GaRh3 in I4/mmm, no. 139 by DFT-PBEsol → ρ_0λ within the basal plane 17.57 10⁻¹⁶ Ω m², c-axis resistivity scaling figure of merit (ρ_0λ) 19.90 10⁻¹⁶ Ω m²
Be5Ti in P6/mmm by optPBE-vdW → ρ_0λ within the basal plane 15.94 10⁻¹⁶ Ω m², c-axis resistivity scaling figure of merit (ρ_0λ) 22.03 10⁻¹⁶ Ω m², Poisson's ratio (Hill) 0.118, longitudinal wave velocity of the polycrystalline aggregate 10.41 km/s, polycrystalline shear wave velocity 6.852 km/s, Debye temperature from elastic wave velocities 1054 K
MgRh2Al in P4/mmm by DFT (r2SCAN) → ρ_0λ within the basal plane 11.24 10⁻¹⁶ Ω m², c-axis resistivity scaling figure of merit (ρ_0λ) 12.44 10⁻¹⁶ Ω m²
hcp Ga by DFT (r2SCAN) → ρ_0λ within the basal plane 5.074 10⁻¹⁶ Ω m², c-axis resistivity scaling figure of merit (ρ_0λ) 5.182 10⁻¹⁶ Ω m²
BaGe2Sn3 in P6/mmm, no. 191 by DFT-PBEsol → ρ_0λ within the basal plane 17.36 10⁻¹⁶ Ω m², c-axis resistivity scaling figure of merit (ρ_0λ) 11.11 10⁻¹⁶ Ω m², Poisson's ratio (Hill) 0.383, longitudinal wave velocity of the polycrystalline aggregate 3.133 km/s, polycrystalline shear wave velocity 1.365 km/s, Debye temperature from elastic wave velocities 152.0 K
BaAuGe2 in R-3m, no. 166 by DFT (r2SCAN) → ρ_0λ within the basal plane 20.25 10⁻¹⁶ Ω m², c-axis resistivity scaling figure of merit (ρ_0λ) 27.44 10⁻¹⁶ Ω m²
TiTaWAl in P4mm, no. 99 by DFT (r2SCAN) → ρ_0λ within the basal plane 16.84 10⁻¹⁶ Ω m², c-axis resistivity scaling figure of merit (ρ_0λ) 23.11 10⁻¹⁶ Ω m²
Nb2PtPd in I4/mmm, no. 139, on the lattice of Nb2PtNi by DFT (r2SCAN) → ρ_0λ within the basal plane 7.489 10⁻¹⁶ Ω m², c-axis resistivity scaling figure of merit (ρ_0λ) 8.136 10⁻¹⁶ Ω m²
TaRh2Ru in P4/mmm, no. 123, on the lattice of TaRh2Ni by DFT-PBEsol → ρ_0λ within the basal plane 7.226 10⁻¹⁶ Ω m², c-axis resistivity scaling figure of merit (ρ_0λ) 5.790 10⁻¹⁶ Ω m²
BaSrIrGa in R3m, no. 160 by DFT-PBEsol → ρ_0λ within the basal plane 34.02 10⁻¹⁶ Ω m², Poisson's ratio (Hill) 0.369, longitudinal wave velocity of the polycrystalline aggregate 2.356 km/s, polycrystalline shear wave velocity 1.073 km/s, Debye temperature from elastic wave velocities 111.6 K
SrMgAuAg in R3m, no. 160 by DFT (r2SCAN) → ρ_0λ within the basal plane 11.09 10⁻¹⁶ Ω m², c-axis resistivity scaling figure of merit (ρ_0λ) 23.43 10⁻¹⁶ Ω m²
MgScPt in I4mm, no. 107, on the lattice of MgScNi by DFT (r2SCAN) → ρ_0λ within the basal plane 12.18 10⁻¹⁶ Ω m², c-axis resistivity scaling figure of merit (ρ_0λ) 9.100 10⁻¹⁶ Ω m²